DFT results

Te substituting for Lu in M'-LuTaO4 (P2/c) (1 in 4) was studied in PBEsol, where its net magnetic moment of the simulation cell (spin only) equals 0.983 μB and its highest spin magnetic moment among all atomic sites equals 0.193 μB.

Co2Fe3Mn(010) surface (Cmmm) (11.9 Å thick) was studied in HSE06, where its net magnetization equals 2.60 Bohr magnetons per atom.

The (11-20) surface of ZrNb3N4 (P-6m2) (6.0 Å film) was studied in r²SCAN, where its WF equals 3.84 eV.

GeSeTe3Zr (Cmc2_1) was studied in r2SCAN+D3(BJ)-ATM, where its hole effective mass (harmonic mean over directions) equals 0.638 mₑ.

PRbS3(110) surface (Immm) (5.4 Å thick) was studied in HSE06, where its γ_surf equals 0.06 J/m2.

Nb on the Hf site (Nb_Hf) (site 2 of 3) in C5Hf6 (R-3m) (site fraction 1/18) was studied in HSE06, where its N(E) within ~0.4 eV of EF equals 0.317 states/eV per atom.

P on the C site (P_C) in CK (I4_1/acd) (site fraction 1/16) was studied in N12 (remark: doubtful: it includes the strain energy of another functional's geometry), where its substitution energy equals 0.81 eV.

Within PBEsol, Bi on the Sn site (Bi_Sn) in Rh3Sn (I4/mmm) (site fraction 1/8) is found to have a N(E) within ~0.4 eV of EF of 1.091 states/eV per atom.

Ba on the Rb site (Ba_Rb) in AsEuRbS3 (P2_1/c) (site fraction 1/4) was studied in PBEsol, where its lattice parameter along the a axis equals 8.808 Å, its b equals 8.264 Å, its c lattice constant equals 8.668 Å, its mean dopant-site bond length (CN = 12) equals 3.474 Å and its atomic volume change ΔΩ/Ω0 equals -0.440 %.

Within LDA, AgMnZrS4 (Imma) (remark: not the ground state) is found to have a highest spin magnetic moment among all atomic sites of 3.741 μB.

Within r²SCAN, K2PbSnAs2 (P3m1) is found to have a theoretical largest gap near EF of 0.506 eV and a theoretical ε(lowest unoccupied) − ε(highest occupied) of 0.506 eV.

Within PBEsol, Si substituting for Ga (site 1 of 2) in Ga4Al2P3As3 (P-4m2) (1 in 16) (remark: doubtful) is found to have a substitution energy of 1.24 eV.